DFT results

Formula  Symmetry  Method  Magnetic moment [μB/atom]  experiment
Sc5SbS4  Immm, No. 71  r2SCAN  0.00  -
Nb3Mn3C  I41md, No. 109  r2SCAN  0.32  -
TlLaSe2  R-3m, No. 166  r²SCAN+rVV10  0.00  -
HfCd  P4/nmm  optB86b-vdW  0.00  -
chalcopyrite AgGaTe2  -  r²SCAN0  0.00  -
Al2GeSe  I-42d  r2SCAN  0.00  -
TiV2O4  Cmmm, No. 65  r²SCAN+U  0.00  -
In5As3S3  Pmm2, No. 25  r²SCAN+rVV10  0.00  -
perovskite CaRhO3  -  r2SCAN  0.20  -
Rb2PtTe2  Immm, No. 71  r²SCANh  0.00  -
β1-V2H  -  r2SCAN  0.00  -
Bi3InSe6  R3m  rev-vdW-DF2  0.00  -
Ba4Hf3O10  I4/mmm, No. 139  r2SCAN  0.00  -
FeSiO3  C2/c, No. 15  HSE06  0.00  -
LaPt2  Cmmm, No. 65  r2SCAN  0.00  -
SrIn2I8  C2/m, No. 12  r²SCAN+rVV10  0.00  -
Sc2FeRh5B2  P4/mbm  r2SCAN  0.47  saturation moment per atom = 0.33 μB (ordered Ti3Co5B2 type, maximum measured value)
Ba2ZnSi2O7  C2/c, No. 15  r2SCAN  0.00  -
CaTh3As4  Pm-3m, No. 221  r2SCAN  0.00  -
SbAs3Te6  P21/m, No. 11  r²SCAN+rVV10  0.00  -
RbYMnWO6  P21  r2SCAN  0.00  -
ZrCrMn  Pm, No. 6  r2SCAN  0.01  -
RbCaI3  Pnma  r2SCAN  0.00  -
AgAsTeO6  P-31c, No. 163  r2SCAN  0.00  -
Gd3Ni8Sn4  P63mc  r2SCAN  1.57  -
BaCaPt8B2  P6/mmm, No. 191  r2SCAN  0.00  -
skutterudite CeFe4P12  -  r2SCAN  0.00  -
V5Si3  I4/mcm, No. 140  r2SCAN  0.00  -
CaPbTi2O6  Pmn21, No. 31  r2SCAN  0.00  -
NiAs-type TiSb  -  rev-vdW-DF2  0.00  -
GeSb4Po7  P-3m1, No. 164  r²SCAN+rVV10  0.00  -
LaNi2P2  I4/mmm  PBEsol  0.00  -